Computed values

At the transition-state theory on HSE06-D3(BJ)//r2SCAN+rVV10 level, the reaction Mo(CO)6 → MoC6O6(NH2)* (in which the surface's Si-N bond parts, with what it took from the surface in brackets) at a full inhibitor layer of butanoic acid (bound by nPrCOOH + NH2* → C4H7O2* + NH3; 4.3 per nm²) on amorphous Si₃N₄ surface with 4.3 NH₂ nm⁻² and 4.3 NH nm⁻² (supercell area 1.16 nm², p_gas = 10 Pa) (remark: not checked against measurements; an unconfirmed saddle; its edge-sharing tetrahedra may be unusually reactive; one patch of a glass that a learned potential made; the slab has a lower form; with estimated vibrations) shows a base-10 logarithm of the unimolecular rate constant from the adsorbed state in s⁻¹ at 250 °C of -10.9. According to transition-state theory on HSE06-D3(BJ)//r2SCAN+rVV10, the reaction O-H* + MoCp2H2 → O-MoH(C5H5)2* + H2 (MoCp2H2 = bis(cyclopentadienyl)dihydridomolybdenum) on a-Al₂O₃ with a surface OH coverage of 7.2 per nm² (supercell area 1.11 nm², p_gas = 10 Pa) (remark: r2SCAN+rVV10 missed its lab check on sticking probabilities; one patch of a glass that a learned potential made; the slab has a lower form; with estimated vibrations) has a base-10 logarithm of the unimolecular rate constant from the adsorbed state in s⁻¹ at 250 °C of -12.7. According to transition-state theory on rev-vdW-DF2//r2SCAN+rVV10, the reaction O-[C4H12NSi]* + HfCp2Cl2 → O-Hf(C5H5)2Cl* + [C4H12NSi]Cl (HfCp2Cl2 = dichlorobis(cyclopentadienyl)hafnium) at a full inhibitor layer of bis(dimethylamino)dimethylsilane (bound by SiMe2(NMe2)2 + H* → SiC4H12N* + C2H7N; 2.1 per nm²) on a-SiO₂ with a surface OH coverage of 4.1 per nm² (supercell area 1.45 nm², p_gas = 10 Pa) (remark: not checked against measurements; a higher saddle may lie on the way; one patch of a glass that a learned potential made; the slab has a lower form; with estimated vibrations) has a base-10 logarithm of the unimolecular rate constant from the adsorbed state in s⁻¹ at 250 °C of -19.2. At the transition-state theory on rev-vdW-DF2//r2SCAN+rVV10 level, the reaction butanal → butanal* (bound by its C and its O) on a-HfO₂ with a surface OH coverage of 6.7 per nm² (supercell area 1.19 nm², p_gas = 10 Pa) (remark: this method missed its lab check on sticking probabilities; one patch of a glass that a learned potential made; with estimated vibrations) shows a base-10 logarithm of the unimolecular rate constant from the adsorbed state in s⁻¹ at 250 °C of 8.5.